First-principles data

At the r²SCAN level, an In atom (bonded to 5 O; 3.49 Å from the defect) at an O vacancy (charge +2; the missing O was bonded to 2 Ga and 1 Zn; nearest metals Zn at 1.6 Å, Ga at 2.3 Å, Ga at 2.3 Å, Ga at 2.6 Å and Ga at 3.2 Å) in InGaZnO4 with an amorphous structure (remark: not checked against measurements; a learned potential made the glass; without the cell's charged background, about 0.2 eV higher per unit of positive charge; with the core hole its sign may differ) shows an initial-state ΔBE(In 1s) vs. the In mean in the defect-free film of 0.04 eV and an initial-state contribution to the In 1s binding energy shift, referenced to the same atom with no defect present of -0.12 eV.

According to r²SCAN, an In atom (bonded to 6 O; 2.69 Å from the defect) at interstitial H (charge -1; as H on metal; nearest metals Ga at 1.8 Å, In at 1.9 Å, In at 2.7 Å, Ga at 2.9 Å and Ga at 3.4 Å) in In-Ga-O in the amorphous phase (In:Ga at. ratio 1:2) (remark: not checked against measurements; a learned potential made the glass; usually not the lowest form at this charge; without the cell's charged background, about 0.2 eV higher per unit of positive charge; with the core hole its sign may differ) has an initial-state ΔBE(In 1s) vs. the In mean in the defect-free film of -0.68 eV and an initial-state contribution to the In 1s binding energy shift, referenced to the same atom with no defect present of -0.09 eV.

According to r²SCAN, an In atom (bonded to 5 O; 3.18 Å from the defect) at interstitial H (charge +1; as a hydroxyl; nearest metals Zn at 2.3 Å, In at 2.6 Å, In at 2.7 Å, In at 2.9 Å and In at 2.9 Å) in amorphous 2:1:1 indium-gallium-zinc oxide (remark: not checked against measurements; a learned potential made the glass; without the cell's charged background, about 0.2 eV higher per unit of positive charge; with the core hole its sign may differ) has an initial-state ΔBE(In 1s) vs. the In mean in the defect-free film of 0.22 eV and an initial-state contribution to the In 1s binding energy shift, referenced to the same atom with no defect present of 0.06 eV.

According to r²SCAN, an In atom (bonded to 6 O; 3.88 Å from the defect) at an O vacancy holding two H (charge 0; as two H on metals; the missing O was bonded to 1 In and 2 Ga; nearest metals Ga at 1.8 Å, In at 2.1 Å, Ga at 2.9 Å, Ga at 3.0 Å and Ga at 3.3 Å) in amorphous In-Ga oxide (In:Ga = 1:1) (remark: not checked against measurements; a learned potential made the glass; includes a lasting rearrangement of the glass; with the core hole its sign may differ) has an initial-state ΔBE(In 1s) vs. the In mean in the defect-free film of -0.04 eV and an initial-state contribution to the In 1s binding energy shift, referenced to the same atom with no defect present of -0.15 eV.

According to r²SCAN, an In atom (bonded to 5 O; 3.78 Å from the defect) at an O vacancy (charge 0; the missing O was bonded to 3 In; nearest metals In at 1.9 Å, In at 2.0 Å, In at 2.3 Å, In at 3.5 Å and In at 3.8 Å) in amorphous 10:1:1 indium-gallium-zinc oxide (remark: not checked against measurements; a learned potential made the glass; it may ionize in a larger cell; with the core hole its sign may differ) has an initial-state ΔBE(In 1s) vs. the In mean in the defect-free film of -0.08 eV and an initial-state contribution to the In 1s binding energy shift, referenced to the same atom with no defect present of 0.04 eV.

At the r²SCAN level, an In atom (bonded to 5 O; 3.97 Å from the defect) at an O vacancy holding one H (charge -1; as H on metal; the missing O was bonded to 1 In, 1 Ga and 2 Zn; nearest metals Zn at 1.9 Å, Ga at 1.9 Å, In at 2.2 Å, Zn at 2.3 Å and Zn at 3.4 Å) in amorphous In-Ga-Zn oxide (In:Ga:Zn = 5:1:6) (remark: not checked against measurements; a learned potential made the glass; it may ionize in a larger cell; metals trap two of the electrons, and in HSE06 such forms are almost never as stable as charge +1; without the cell's charged background, about 0.2 eV higher per unit of positive charge; with the core hole its sign may differ) shows an initial-state ΔBE(In 1s) vs. the In mean in the defect-free film of 0.70 eV and an initial-state contribution to the In 1s binding energy shift, referenced to the same atom with no defect present of -0.20 eV.

At the r²SCAN level, an In atom (bonded to 6 O; 3.71 Å from the defect) at an O vacancy (charge 0; the missing O was bonded to 2 In, 1 Ga and 1 Zn; nearest metals In at 1.4 Å, Ga at 1.7 Å, Zn at 2.5 Å, In at 2.5 Å and In at 3.7 Å) in amorphous 3:1:1 indium-gallium-zinc oxide (remark: not checked against measurements; a learned potential made the glass; with the core hole its sign may differ) shows an initial-state ΔBE(In 1s) vs. the In mean in the defect-free film of -0.03 eV and an initial-state contribution to the In 1s binding energy shift, referenced to the same atom with no defect present of 0.04 eV.

At the r²SCAN level, an In atom (bonded to 5 O; 3.10 Å from the defect) at an O vacancy holding two H (charge 0; as two H on metals; the missing O was bonded to 1 In, 2 Ga and 1 Zn; nearest metals Ga at 1.8 Å, Ga at 2.1 Å, In at 2.1 Å, Zn at 2.6 Å and Zn at 3.6 Å) in amorphous 1:2:1 indium-gallium-zinc oxide (remark: not checked against measurements; a learned potential made the glass; with the core hole its sign may differ) shows an initial-state ΔBE(In 1s) vs. the In mean in the defect-free film of 0.03 eV and an initial-state contribution to the In 1s binding energy shift, referenced to the same atom with no defect present of -0.01 eV.